Calculated properties

Fm-3m LaSe(100) grown on P4/nmm CaHI(001) by r²SCAN+rVV10 (remark: this method failed a lab check: work of separation) -> work of separation 0.303 J/m²
I-4 ZnIn2Te4(100) grown on Fd-3m ZnGa2O4(100) by r²SCAN+rVV10 -> work of separation 1.10 J/m², shortest interatomic distance across the interface 2.08 angstrom, interfacial dipole energy 0.126 eV
InP/InAs0.0625P0.9375 on InP(001) by HSE06 + spin-orbit coupling -> ΔEc (second layer relative to the first layer) -0.0274 eV, ΔEv (first layer relative to the second layer) -0.0474 eV, calculated bandgap of the first layer 1.38 eV, calculated bandgap of the second layer 1.31 eV
GaSe/SnS heterobilayer by r²SCAN+rVV10 with HSE06 band edges -> ΔEc (top layer relative to the bottom layer) -0.411 eV
C54 titanium disilicide by r²SCAN -> magnetic moment per atom 0.00 μ_B/atom
P63mc BeO(11-20) on a R-3m RbHoSe2(10-14) substrate by r²SCAN+rVV10 with HSE06 band edges (remark: 4f levels left out) -> ΔEv (film relative to the substrate) -3.28 eV, ΔEc (film relative to the substrate) 3.75 eV
NbC/Si(100) contact by r²SCAN with HSE06 band edges (remark: this method failed a lab check: a barrier's change between two nitrides or other such compounds on Si or Ge) -> Schottky barrier Φn 0.220 eV, Schottky barrier Φp 0.899 eV
P63/mmc Zr(0001) grown on Pnma LaYO3(100) by r²SCAN+rVV10 (remark: this method failed a lab check: work of separation) -> work of separation 2.00 J/m²